Calculated properties

Calculations on the (1 0 0) facet of TaW4Mo4 (space group I4/mmm) (9.5 Å film) with r2SCAN+SOC yield a work function Φ of 4.1 eV.
With LDA, we obtain for Zn4SnGeO8 (space group C2/m) a calculated max. energy gap near E_F of 0.922 eV and a calculated gap between the highest occupied and lowest unoccupied levels of 0.922 eV.
Calculations on a neutral Te-on-Bi antisite defect (Te_Bi) in a sheet of SiBiTe3 (30-atom cell) with optB86b-vdW (remark: doubtful: the moment doesn't fit the electron count, so bands are partly filled on this k-mesh) yield a net spin magnetic moment per cell of 0.708 μB and a maximum site-projected spin moment of 0.175 μB.
With HSE06, we obtain for the (0 1 0) facet of RaCoN3 (space group C2/m) (4.5 Å film) a calculated minimum direct band gap of 0.976 eV.